Calculated properties

crystal; symmetry; system; method; result; experimental value
cubic perovskite BaNbO3; -; -; DFT-LDA; lowest optical phonon at the zone centre (negative if imaginary) 141.3 cm⁻¹; -
AgGaSe2; #115; -; r2SCAN meta-GGA; "lowest optical phonon at the zone centre (negative if imaginary) 42.25 cm⁻¹; mean lattice thermal conductivity at 300 K 1.599 W/(m K); lattice thermal conductivity across the c axis at 300 K 1.892 W/(m K); lattice thermal conductivity along the c axis at 300 K 1.013 W/(m K); mean lattice thermal conductivity at 300 K with a single isotope of each element 1.609 W/(m K)"; "AgGaSe2 (I-42d): thermal conductivity = 1.1 W/(m K) (single crystal, in the basal plane), thermal conductivity = 1 W/(m K) (single crystal, along c); AgGaSe2 (chalcopyrite, I-42d): thermal conductivity = 0.011 W/(cm K) (single crystal)"
BeAuVO4; #82; in the unit cell of BeAgVO4; r²SCAN+D3(BJ); lowest optical phonon at the zone centre (negative if imaginary) -60.78 cm⁻¹; -
Ti2W; #139; (001) in-plane biaxial strain of +3%; vdW-DF2; lowest optical phonon at the zone centre (negative if imaginary) 152.7 cm⁻¹; -
NiRhAl2; #156; -; DFT (PBEsol); "lowest optical phonon at the zone centre (negative if imaginary) 91.37 cm⁻¹; resistivity from phonons at 300 K (along c) 30.79 μΩ cm; electrons' mean free path at 300 K 6.520 nm"; -
hexagonal diamond Si; -; biaxially strained by +1.5% in the (0001) plane, cell otherwise fixed; DFT-LDA; lowest optical phonon at the zone centre (negative if imaginary) 98.30 cm⁻¹; -
EuZn3In; #107; -; DFT (PBEsol); lowest optical phonon at the zone centre (negative if imaginary) 39.68 cm⁻¹; -
Ba2CoAl; #160; in the unit cell of Ba2CoGa; DFT (PBEsol); lowest optical phonon at the zone centre (negative if imaginary) 40.08 cm⁻¹; -